Calculated properties

Q: What does PET-OMAD-S (machine-learned potential) give for Ru substituting for Nb (site 2 of 2) in NbSe2 (space group P63/mmc) (1 in 16) (remark: doubtful: it includes the strain energy of another functional's geometry)?
A: The substitution energy is 1.10 eV.